First-principles data

single Ag atom on freestanding monolayer 1H-WSe2 with a V_W defect by r2SCAN+rVV10 (remark: this method missed its lab check) → most favorable site energy measured from bulk silver -0.18 eV